{"compound": "scheelite-type SrMoO4", "space_group": "I41/a", "system": "Rh substituting for Mo, 25% Rh", "method": "mTASK", "remark": "doubtful", "calculated widest gap near the Fermi level [eV]": 1.424}
{"compound": "rhombohedral Pb₃Mg₂S₃Se₂(112̄0) slab", "space_group": "R3m, rhombohedral", "system": "4.0 Å thick layer", "method": "AM05", "electron affinity [eV]": 2.75}
{"compound": "orthorhombic AlZnNO", "space_group": "Pca2₁, orthorhombic", "method": "mBEEF", "remark": "doubtful: it includes the strain energy of another functional's geometry", "formation energy [eV/atom]": -1.68}
{"compound": "Ag3AsSe4", "space_group": "P-43m", "system": "Cl substituting for Se, 1 in 16", "method": "HSE06", "remark": "doubtful: the run may have ended in a false, metastable or unconverged electronic or spin state", "density of states within about 0.4 eV of the Fermi level [states/eV per atom]": 0.286}
{"compound": "trigonal GaIn₂N₃(101̄0) slab", "space_group": "P3̄m1, trigonal", "system": "8.3 Å thick layer", "method": "r²SCAN", "surface energy [J/m2]": 2.09}
{"compound": "triclinic ordered SrPb₂O₂Br₁.₅Cl₀.₅", "space_group": "P1, triclinic", "method": "r2SCAN+rVV10", "hole mass (harmonic mean over directions) [m_e]": 2.947, "energy of mixing from SrPb2O2Cl2 and SrPb2O2Br2 in the C2/m structure [meV/atom]": 0.828}
{"compound": "monoclinic CuTa₅(110) slab", "space_group": "C2/m, monoclinic", "system": "6.4 Å thick layer", "method": "GGA-PBEsol", "work function [eV]": 4.14}
{"compound": "trigonal Si₅C₃(112̄0) slab", "space_group": "P3m1, trigonal", "system": "7.9 Å thick layer", "method": "HSE03", "density of states within about 0.2 eV of the Fermi level [states/eV per atom]": 0.205}
{"compound": "SnGeSb4Te8", "space_group": "Pm", "system": "neutral Sb vacancy (site 3 of 4), 28-atom cell", "method": "LDA", "calculated gap between filled and empty levels [eV]": 0.000}
{"compound": "orthorhombic ScSe₅", "space_group": "Cmcm, orthorhombic", "system": "sheet, layer count 2", "method": "vdW-DF3-opt2", "remark": "doubtful", "work function [eV]": 5.70}
{"compound": "triclinic KSeO₄F", "space_group": "P1̄, triclinic", "method": "SevenNet-l3i5 (machine-learned potential)", "bulk modulus [GPa]": 14}
{"compound": "tetragonal Nb₄TiC₄(001) slab", "space_group": "I4/m, tetragonal", "system": "8.9 Å thick layer", "method": "r2SCAN+SOC", "surface energy [J/m2]": 1.84}